Simulation summary

Sn₂SSe (C2/m, monoclinic) / r2SCAN / mean distance from Sn to its 6 nearest neighbours: 2.958 Å
Sn₂Pb₂SSe₂Te (Pmm2, orthorhombic) / r2SCAN / mean distance from Sn to its 6 nearest neighbours: 3.125 Å
SnPb₃SSe₂Te (Pmm2, orthorhombic) / r2SCAN / mean distance from Sn to its 6 nearest neighbours: 3.080 Å
Ca₃Pd₆Sn₂Pb (C2/m, monoclinic) / PBEsol / mean distance from Sn to its 6 nearest neighbours: 2.711 Å / mean distance from Pb to its 6 nearest neighbours: 2.769 Å
Li₂SnPbBr₆ (Pm, monoclinic) / r2SCAN / mean distance from Sn to its 6 nearest neighbours: 3.009 Å / mean distance from Pb to its 6 nearest neighbours: 3.047 Å